{"compound": "low-density non-crystalline InGaZnO₄ (mass density 5.53 g/cm³)", "system": "Zn atom (bonded to 4 O at 1.84 to 2.03 Å), quenched sample no. 7, free of defects", "method": "LAK on r2SCAN geometries", "remark": "such values missed their lab check; a learned potential made the glass", "⁶⁷Zn quadrupolar coupling constant C_Q [MHz]": -30.4}